formula	space group	case	method	result
intermetallic TiTa₂Mo₅	I4/mmm	uniaxial strain ε = -1.6% along [110]	r²SCAN	lattice parameter along the a axis 6.354 Å; lattice constant c 6.396 Å; theoretical density 11.45 g/cm3; average distance from each atom to its closest neighbor 2.734 Å; minimum distance from Mo to its nearest neighbors 2.734 Å; maximum first-shell Mo–neighbour separation r_max 2.781 Å
GaInAl2N4	C2/m	-0.75% uniaxial strain along [001]	HSE06	lattice parameter along the a axis 10.00 Å; length of lattice vector b 3.000 Å; lattice constant c 5.183 Å; theoretical density 6.388 g/cm3; average distance from each atom to its closest neighbor 2.047 Å; minimum distance from Al to its nearest neighbors 1.997 Å